Computed values

compound & functional & remark & result \\
\hline
Pnma BaCu2S2(100) on C2221 BaNb2O6(010) & r2SCAN+rVV10 & - & ideal work of separation 1.06 J m-2; minimum distance across the interface d_min 2.58 Å; interfacial dipole energy -0.414 eV \\
Fm-3m Al(100) on I-42d CdGeAs2(110) & r2SCAN+rVV10 with HSE06 band edges & this method failed a lab check: a barrier's change between two metals on one substrate & φBn -0.114 eV; φBp 0.568 eV \\